compound, symmetry, system, theory, remark, result
Sn₄Zr₅, "P6₃/mcm, hexagonal", r²SCAN geometry, LAK + Boltzmann transport with a constant mean free path, not checked against measurements, three-axis-averaged transverse orbital Δρ/ρ(0) at Bℓ = 100 T nm (ℓ the mean free path) 5.1 %; three-axis-averaged transverse orbital Δρ/ρ(0) at Bℓ = 1000 T nm (ℓ the mean free path) 92 %; three-axis-averaged longitudinal orbital magnetoresistance at Bλ = 100 T·nm 2.0 %; three-axis-averaged longitudinal orbital magnetoresistance at Bλ = 1000 T·nm 25 %
fluorinated (1̄11) facet of m-HfO₂ carrying 18.3 F per square nanometre, -, "ligand transfer F* + BBr3 → Br* + BFBr2, which hands Br to a top Hf atom (originally bonded to 5 F and 3 O), 1.31 nm² surface cell", ωB97M-V//r2SCAN+rVV10, "r2SCAN+rVV10 missed its lab check on barriers; a lower path may exist; a surface atom is also pulled from its site; the starting site has a lower form; the surface is metastable, as it has a lower form", ΔE‡ relative to the adsorbed state 0.92 eV; energy of the transition state relative to the isolated reactants 0.44 eV; reverse barrier height referenced to the adsorbed products 0.65 eV
bare W(110) vs. a-HfO₂ (6.7 OH/nm²), -, "initial uptake of tetrakis(dimethylamido)hafnium after the inhibitor methanesulfonic acid (100 Pa; a full layer wherever it stays), p_precursor = 10 Pa", transition-state theory on r2SCAN+rVV10 (no better than guessing on published processes), "this method missed its lab check on sticking probabilities; first steps on ideal surfaces, not a film's selectivity; one patch of a glass that a learned potential made; the limits are for a further step that takes 1 s or no time; this approach missed its lab check on selectivity; uptake on HfO2 is rough; uptake on W(110) is rough", lower bound on log10(r_uptake on W(110) / r_uptake on HfO₂) at 150 °C -29.4; lower bound on log10(r_uptake on W(110) / r_uptake on HfO₂) at 250 °C -23.7; upper limit of log10 of the uptake rate on W(110) over that on HfO₂ at 150 °C 1.8; upper limit of log10 of the uptake rate on W(110) over that on HfO₂ at 250 °C 1.6
anatase-type TiO₂ with Ti-site co-doping by 1 La and 1 Sb per 8 formula units, -, "most stable configuration found, fully relaxed cell", DFT-LDA, the same calculation in r2SCAN+rVV10 missed its lab check; the rutile cell is partly reconstructed; functionals give different forms of the rutile cell; these methods wrongly put other TiO2 phases below rutile, energy with the rutile phase taken as zero -34.3 meV per formula unit
zinc-blende SiGe, F-43m, "interstitial H, an ordered alloy, charge 0, spin 1/2, about C3v symmetry, nucleus: Ge with 4 Si at 2.41 to 2.75 Å, with the most spin", hybrid DFT (HSE06), this charge is never the stable one; probably depends on the cell's size; sensitive to the k-mesh; the isotropic part lacks core polarization, "principal HFCC A(⁷³Ge), smallest in magnitude -54.9 MHz; ⁷³Ge principal hyperfine coupling constant of intermediate magnitude -54.9 MHz; ⁷³Ge principal hyperfine coupling constant (largest in magnitude) -90.4 MHz"
Au on Pt's site in free-standing monolayer 1T-PtSe2, -, -, hybrid DFT (HSE06), "such sites, shapes and spins missed their lab check", net spin polarization N_↑ − N_↓ in the +1 charge state 0.0 Bohr magnetons; Au–Se bond length to the nearest neighbor (q = +1) 2.54 Å; net Bader charge of Au in the +1 charge state 0.15 e; net spin polarization N_↑ − N_↓ in the 0 charge state 1 Bohr magnetons; Au–Se bond length to the nearest neighbor (q = 0) 2.52 Å; net Bader charge of Au in the 0 charge state 0.18 e
surface reaction CH₃NC(CH₃)O(ads) + O(ads) → CH₃C(O)NCH₂(ads) + OH(ads) on Ru(101̄5), -, -, optB88-vdW//rev-vdW-DF2, the same calculation in rev-vdW-DF2 missed its lab check, transition-state energy relative to the separately adsorbed reactants 1.82 eV
CuAu-ordered Ga₀.₅Al₀.₅As, -, "Ge(Ga), alloy with ordered site occupancies", hybrid DFT (HSE06), not converged with the cell's size; this method missed its lab check on levels, full width at half maximum of the emission band at 300 K for hole capture at charge 0 0.25 eV
"CCCC_ads → 2 C2_ads on IrSi(011) (Si-term., b < a < c)", -, -, RPBE//rev-vdW-DF2, -, "ETS − EIS, with the adsorbed reactant as initial state 1.69 eV"
the gas-phase dissociative ionization e⁻ + Ru(allyl)Cl(CO)3 → Ru(allyl)(CO)3 + Cl⁺ + 2 e⁻, -, -, ωB97M-V//ωB97X-D3(BJ), not checked against measurements, "Eth (thermochemical, 0 K) 16.52 eV"
amorphous TiO2 with 4.1 OH per nm², -, "reaction O-H* + Ru(tmm)(CO)3 → O-Ru(CO)3(tmm·H)* (Ru(tmm)(CO)3 = tricarbonyl(trimethylenemethane)ruthenium) at a full inhibitor layer of pyridine (bound by pyridine + H* → C5H6N*; 1.4 per nm²), 1.46 nm² cell", r2SCAN+rVV10, an unconfirmed saddle; one patch of a glass that a learned potential made; the reference layer relaxed to a lower form, reacting H-C distance at the transition state 2.24 Å; reacting Ru-O distance at the transition state 2.69 Å; reacting O-H distance at the transition state 0.97 Å; reacting Ru-C distance at the transition state 3.09 Å
"detachment of NO from surface-bound Co(NO), with both NO and Co staying adsorbed, on Co/Si-terminated CoSi(100)", -, -, rev-vdW-DF2, this method puts whole depositions too far uphill, ΔEr (each adsorbed species calculated separately) 0.57 eV